DFT results

crystal, space group, system, method, remark, surface energy [J/m²]
HfSiC2, R3m, "(11-20) surface, 9.8 Å film", PBEsol, -, 1.5
ordered Mg0.5Zn0.5O(010) surface, C2/m, 6.1 Å slab, PBE, -, 1.6
TlInP2(11-20) surface, R3m, 10.7 Å slab, PBE+D3(BJ), doubtful: it includes the strain energy of another functional's geometry, 0.7
Fe2CoNi(110) surface, P4/mmm, 6.8 Å slab, WC, doubtful: it includes the strain energy of another functional's geometry, 2.7